Simulation summary

1. 3C-SiC, N_i center, 3C polytype, charge 0, spin 1/2, about C2v symmetry, nucleus: N with 1 C at 1.38 Å and 2 Si at 1.70 Å, part of the defect, 1.38 Å from the atom with the most spin: HSE principal component of A(¹⁴N) with the smallest absolute value 6.25 MHz, intermediate-magnitude principal value of the ¹⁴N hyperfine tensor -6.56 MHz, ¹⁴N hyperfine A-tensor eigenvalue with the largest absolute value -6.91 MHz, core polarisation term of the ¹⁴N isotropic HFCC -3.43 MHz
2. gas-phase dissociation CoCp(CO)(NH3) → CoCp(CO) + NH3: ωB97M-V//ωB97X-D3(BJ) (remark: not checked against measurements; the double hybrid and the other functionals disagree; a ground state's spin is unsure) bond dissociation energy at 0 K 0.53 eV
3. free-standing wurtzite (P6_3mc) GaN(11-20) slab with 10 cation layers, equilibrium in-plane lattice, per-area values based on the as-cut area, adsorbate-free: r2SCAN+rVV10 (remark: not checked against measurements; the k-mesh can miss a band edge) ionisation energy (mean of both faces) 6.11 eV, average electron affinity (EA) of the top and bottom surfaces 3.95 eV, calculated band gap E_g (counting any surface states) 2.16 eV
4. single Au adatom on a free-standing pristine GaS monolayer, adsorbed state, 64-atom supercell of the sheet: HSE06+rVV10 on r2SCAN+rVV10 geometries HOMO energy relative to the vacuum level on the atom's side -5.14 eV, lowest unoccupied eigenvalue aligned to the electrostatic vacuum potential on the atom's side -4.00 eV
5. CH2C(CH)OH(ads) → CHC(CH)OH(ads) + H(ads) on the Ni(111) surface: RPBE//rev-vdW-DF2 barrier height from the adsorbed reactant to the transition state 0.51 eV
6. BH2OC(CH3)(CHC(CH3)(O)) on Ru(10-11): detailed balance with unit sticking on optB88-vdW//rev-vdW-DF2 (remark: the same calculation in rev-vdW-DF2 missed its lab check on binding energies; some starts fell apart, so it may be short-lived) log₁₀ of the desorption rate coefficient in s⁻¹ at 200 °C -11.3, log₁₀ of the desorption rate coefficient in s⁻¹ at 300 °C -6.0, log₁₀ of the desorption rate coefficient in s⁻¹ at 400 °C -2.4
7. tetragonal KNbO3(001) thin film (space group P4mm) with iridium (001) top and bottom electrodes shorted together, 17 cation planes thick, ending in KO, fcc Ir strained to fit the film, abrupt single-domain model, planes counted from the interface that the polarization points away from: r2SCAN+rVV10 (remark: not checked against measurements) Bader charge averaged over the cations in cation plane 13 0.83 e, Bader charge averaged over the cations in cation plane 14 2.85 e, Bader charge averaged over the cations in cation plane 15 0.83 e, Bader charge averaged over the cations in cation plane 16 2.81 e, Bader charge averaged over the cations in cation plane 17 0.78 e
8. amorphous SiO2 with 4.1 OH/nm², reaction O-H* + Mo(NMe2)4 → O-Mo(NMe2)3* + HNMe2 (Mo(NMe2)4 = tetrakis(dimethylamido)molybdenum) at a full inhibitor layer of acetic acid (bound by AcOH + OH* → C2H3O2* + H2O; 3.4 per nm²), 1.45 nm² surface unit cell, gas-phase pressure of 10 Pa: transition-state theory on optB88-vdW//r2SCAN+rVV10 (remark: not checked against measurements; from a constrained structure, not a true saddle; one patch of a glass that a learned potential made; the slab has a lower form; with estimated vibrations) log10 of the rate constant from the adsorbed state in s⁻¹ at 250 °C 3.2
9. the reaction SiHF* → SiF* + H* on Si-terminated NbSi2(10-12): harmonic transition-state theory on r2SCAN+rVV10//rev-vdW-DF2 (remark: the same calculation in rev-vdW-DF2 missed its lab check on barriers) log10 of the reverse rate coefficient in s⁻¹ per surface site at 300 °C, for unit coverages of the reacting species 8.7
10. gas-phase dissociation HfCp2F → HfCp2 + F: PBE0-D3(BJ)//ωB97X-D3(BJ) (remark: not checked against measurements; a ground state's spin is unsure) bond dissociation energy at 0 K 6.65 eV
11. Al in #225, compressed along the [100] axis, cell otherwise free to relax: GGA-PBEsol compressive true stress σ_true at 0.8% compressive strain 0.60 GPa, compressive true stress σ_true at 2% compressive strain 1.54 GPa, compressive true stress σ_true at 4% compressive strain 3.22 GPa, compressive true stress σ_true at 6% compressive strain 4.87 GPa, compressive true stress σ_true at 8% compressive strain 6.47 GPa, compressive true stress σ_true at 10% compressive strain 7.92 GPa
12. fcc Ir Σ5 (210)[001] symmetric tilt grain boundary with Mn segregant, solute in place of Ir, solute density per area 1.21 nm⁻²: r2SCAN + Landauer transport (remark: this method missed its lab check on pure metals' clean boundaries; what a magnetic solute adds depends strongly on the functional; may not be converged) additional specific resistance due to the solute 0.058 fΩ m², area-specific resistance 0.514 fΩ m², ⟨R⟩, average electron reflection probability 51.3 %, area-normalized Landauer conductance 0.9991 ×10¹⁵ S/m²